Calculated properties

Within r2SCAN, ThCaB2N4 (R32, no. 155) is found to have a density of 6.09 g/cm³, an energy above competing phases of 2 meV/atom and a cohesive energy of 6.45 eV/atom.
Ti7SnO (P3m1) was studied in r2SCAN, where its density equals 5.45 g/cm³, its energy above competing phases equals 61 meV/atom, its cohesive energy equals 5.10 eV/atom and its states at Fermi level equals 0.85 per eV per atom.
Within r2SCAN, Ta4LiON2 (R-3m, no. 166) (without spin polarization) is found to have a density of 12.72 g/cm³, a cohesive energy of 6.76 eV/atom and a states at Fermi level of 0.532 per eV per atom.
Within r2SCAN, MnThGeO (P4/nmm, no. 129) is found to have a density of 8.80 g/cm³, an energy above competing phases of 9 meV/atom, a cohesive energy of 5.90 eV/atom and a states at Fermi level of 0.04 per eV per atom.
Within r2SCAN, MoLa2N3 (Immm, no. 71) is found to have a density of 7.26 g/cm³, an energy above competing phases of 39 meV/atom, a cohesive energy of 5.91 eV/atom and a states at Fermi level of 0.45 per eV per atom.
Within r2SCAN+rVV10, BaCdPF (P4/nmm) is found to have a density of 5.64 g/cm³, an energy above competing phases of -18 meV/atom and a cohesive energy of 4.07 eV/atom.
Ti3MnN4 (Pm-3m, no. 221) was studied in r2SCAN, where its density equals 5.60 g/cm³, its energy above competing phases equals 5 meV/atom, its cohesive energy equals 6.16 eV/atom and its states at Fermi level equals 0.38 per eV per atom.
Within r2SCAN+rVV10, Cd9O2S7 (P21) is found to have a density of 5.16 g/cm³, an energy above competing phases of 41 meV/atom and a cohesive energy of 3.04 eV/atom.
Co3W2Ge (P6_3/mmc, no. 194) was studied in r2SCAN, where its density equals 13.87 g/cm³, its energy above competing phases equals 72 meV/atom, its cohesive energy equals 5.63 eV/atom and its states at Fermi level equals 0.90 per eV per atom.
BeSr2Si2O7 (C2/c, no. 15) was studied in r2SCAN, where its density equals 3.93 g/cm³, its energy above competing phases equals 5 meV/atom and its cohesive energy equals 6.27 eV/atom.
AlTa2Hf4C5 (P6_3/mmc, no. 194) was studied in r2SCAN, where its density equals 12.16 g/cm³, its energy above competing phases equals 30 meV/atom, its cohesive energy equals 7.82 eV/atom and its states at Fermi level equals 0.26 per eV per atom.
Within r2SCAN, ReTa3Zr2 (P6_3/mmc, no. 194) is found to have a density of 12.93 g/cm³, a cohesive energy of 7.34 eV/atom and a states at Fermi level of 1.066 per eV per atom.
As measured, TaN (hexagonal, P-62m) has a density of 14.36 g/cm³ (theoretical density) and a cohesive energy of 7.8 eV per atom (atomization enthalpy at 298 K, thermochemical cycle). Within r2SCAN, θ-TaN (P-6m2) is found to have a density of 15.03 g/cm³, an energy above competing phases of 22 meV/atom, a cohesive energy of 7.71 eV/atom and a states at Fermi level of 0.03 per eV per atom.
Within r2SCAN, L12 Co3V is found to have a density of 8.73 g/cm³, an energy above competing phases of 42 meV/atom, a cohesive energy of 4.75 eV/atom and a states at Fermi level of 0.66 per eV per atom.
Within r2SCAN, Nb7S8 (P-6m2, no. 187) is found to have a density of 6.10 g/cm³, a cohesive energy of 5.71 eV/atom and a states at Fermi level of 0.525 per eV per atom.
Ti2MgN2 (P-3m1, no. 164) was studied in vdW-DF-cx, where its density equals 3.32 g/cm³, its energy above competing phases equals 515 meV/atom and its states at Fermi level equals 0.68 per eV per atom.